When the reaction [C4H12NSi]* + Hf(NMe2)4 → NMe2* + [C4H12NSi]Hf(NMe2)3* (Hf(NMe2)4 = tetrakis(dimethylamido)hafnium) at a full inhibitor layer of bis(dimethylamino)dimethylsilane (bound by SiMe2(NMe2)2 → SiC4H12N* + C2H6N*; 1.1 per nm²) on clean TiN(100) surface (1.78 nm² cell) is calculated with r2SCAN+rVV10 (remark: not checked against measurements; other bonds change too), the reaction energy from the separated reactants to the adsorbed products is 0.90 eV. When the reaction O-H* + WCl5 → O-WCl4* + HCl on amorphous HfO2 with 6.7 OH/nm² (1.19 nm² cell) is calculated with r2SCAN+rVV10 (remark: not checked against measurements; one patch of a glass that a learned potential made; other bonds change too), the reaction energy from the separated reactants to the adsorbed products is -2.07 eV, the reaction energy to the fully separated products, referenced to the separated reactants is -1.59 eV and the desorption energy of the gaseous by-product is 0.48 eV. We ran rev-vdW-DF2//r2SCAN+rVV10 on the reaction AlCl3 → AlCl2* + Cl* at a full inhibitor layer of (dimethylamino)trimethylsilane (bound by SiMe3(NMe2) → SiC5H14N* + ½ H2; 2.0 per nm²) on bare W(110) (1.48 nm² cell) (remark: not checked against measurements; other bonds change too; the inhibitors move aside, over an unknown barrier) and found that its reaction energy from the separated reactants to the adsorbed products is -2.11 eV. When the reaction MoCp2Cl* + Al(CH3)3Cl* → Mo(CH3)Cp2Cl* + Al(CH3)2Cl* on Mo(110) is calculated with optB88-vdW//rev-vdW-DF2 (remark: this method puts whole depositions too far uphill; a pose with a barely broken bond is lower), the ΔrE for separately adsorbed species is -0.76 eV. When the reaction O-H* + Si(OH)(OtBu)3 → O-Si(OtBu)3* + H2O (Si(OH)(OtBu)3 = tris(tert-butoxy)(hydroxy)silane) on methyl-functionalized amorphous SiO2 (model of SiOCH) with 2.8 Si-CH3/nm² and 1.4 OH/nm² (1.45 nm² cell) is calculated with HSE06-D3(BJ)//r2SCAN+rVV10 (remark: not checked against measurements; one patch of a glass that a learned potential made; the slab may have a lower form), the reaction energy from the separated reactants to the adsorbed products is -1.15 eV, the reaction energy to the fully separated products, referenced to the separated reactants is -0.86 eV and the desorption energy of the gaseous by-product is 0.29 eV. We ran r2SCAN+rVV10 on the reaction RuCpEt(CO)2 → Ru(C5H5)Et(CO)* + CO* (RuCpEt(CO)2 = dicarbonyl(cyclopentadienyl)(ethyl)ruthenium) on bare Cu(111) surface (0.88 nm² cell) (remark: not checked against measurements) and found that its reaction energy from the separated reactants to the adsorbed products is -1.13 eV. When CH3NC(CH3)NCH2(a) → CH3NC(CH3)NCH(a) + H(a) on NiAl(110)-Al/Ni is calculated with RPBE//rev-vdW-DF2 (remark: not checked against measurements), the ΔrE for separately adsorbed species is 0.34 eV. We ran optB88-vdW//rev-vdW-DF2 on *SiH3OCH(CH3)2 → *CH3CH(CH3)O + *SiH3 on the Si-terminated (111) facet of C54-TiSi2 (remark: not checked against measurements) and found that its ΔrE for separately adsorbed species is -0.11 eV.